DFT results

BuSH adsorbed on α-quartz SiO2(0001) with 9.7 geminal silanols per nm², coverage 0.70 per nm², intact by RPBE-D3//r2SCAN+rVV10 (remark: the same calculation in r2SCAN+rVV10 missed its lab check) -> binding energy to the surface (negative if bound) -0.44 eV